DFT results

When Na2FeCl2F4 (space group C2/m, No. 12) is calculated with r2SCAN+U, the magnetic moment is 0.00 μB per atom. We ran PBE on MnPdAs (space group P-62m, No. 189) and found that its magnetic moment is 0.00 μB per atom. When SrCo3O5 (space group Cmcm, No. 63) is calculated with r2SCAN, the magnetic moment is 0.00 μB per atom. When MnFe2O2F4 (space group P-421m, No. 113) is calculated with r2SCAN+U, the magnetic moment is 0.00 μB per atom. When Rb3U2Cl9 (space group R-3c, No. 167) is calculated with r2SCAN+rVV10, the magnetic moment is 0.00 μB per atom. When ZnHfN2 (space group R-3m, No. 166) is calculated with HSE06, the magnetic moment is 0.00 μB per atom. We ran r2SCAN+U on molysite (FeCl3) (space group R-3) and found that its magnetic moment is 0.00 μB per atom. When PrAuGe (space group P63mc, No. 186) is calculated with PBE (remark: 4f moments left out), the magnetic moment is 0.00 μB per atom. We ran r2SCAN+rVV10 on Ba2CuNS (space group I4mm) and found that its magnetic moment is 0.00 μB per atom. We ran r2SCAN+rVV10 on Li2CuAlP2 (space group P-4m2, No. 115) and found that its magnetic moment is 0.00 μB per atom. When CsBeF3 (space group Pnma) is calculated with r2SCAN, the magnetic moment is 0.00 μB per atom. We ran r2SCAN on Ca2Pb (space group Fm-3m, No. 225) and found that its magnetic moment is 0.00 μB per atom. When C2H7N (space group P21/c, No. 14) is calculated with r2SCAN+rVV10, the magnetic moment is 0.00 μB per atom. When TaW6Ge (space group I4/mcm) is calculated with r2SCAN, the magnetic moment is 0.00 μB per atom. When K3Ba(C2)(CN)3 (space group Amm2, No. 38) is calculated with r2SCAN, the magnetic moment is 0.00 μB per atom. We ran r2SCAN on Li2OsF5 (space group I422, No. 97) and found that its magnetic moment is 0.00 μB per atom. We ran r2SCAN+rVV10 on ClO2F (space group P21/c, No. 14) and found that its magnetic moment is 0.00 μB per atom. When NdPt3B (space group P4mm, No. 99) is calculated with PBE (remark: 4f moments left out), the magnetic moment is 0.00 μB per atom. We ran PBE on ErNi4Hg (space group F-43m, No. 216) (remark: 4f moments left out) and found that its magnetic moment is 0.00 μB per atom. We ran r2SCAN+rVV10 on Cs2Cd3Te4 (space group P42/nnm, No. 134) and found that its magnetic moment is 0.00 μB per atom. When KGa2F7 (space group I4/mmm) is calculated with r2SCAN, the magnetic moment is 0.00 μB per atom. We ran r2SCAN on KSrMn2O5 (space group Pmc21, No. 26) and found that its magnetic moment is 0.11 μB per atom. We ran r2SCAN on Ca2YN2 (space group R-3m, No. 166) and found that its magnetic moment is 0.00 μB per atom. We ran r2SCAN on Ti4SnC2S (space group P-6m2, No. 187) and found that its magnetic moment is 0.00 μB per atom. When Sc5As3P (space group P4/nmm, No. 129) is calculated with r2SCAN (remark: the magnetic order is undecided), the magnetic moment is 0.05 μB per atom. We ran PBE on K2MnF6 (space group P63mc, No. 186) and found that its magnetic moment is 0.00 μB per atom. We ran PBE on Ta5WC4 (space group R3m) and found that its magnetic moment is 0.00 μB per atom. When Th(AsO4)Cl (space group C2/c, No. 15) is calculated with r2SCAN, the magnetic moment is 0.00 μB per atom. We ran r2SCAN on KFe2AsO5 (space group R3, No. 146) (remark: the magnetic order is undecided) and found that its magnetic moment is 0.00 μB per atom. We ran r2SCAN on CaPd3S4 (space group Pm-3n) and found that its magnetic moment is 0.00 μB per atom. When CoRh9 (space group C2/m, No. 12) is calculated with r2SCAN, the magnetic moment is 0.00 μB per atom. We ran r2SCAN+rVV10 on Cu2GaSe2I (space group P-4m2, No. 115) and found that its magnetic moment is 0.00 μB per atom.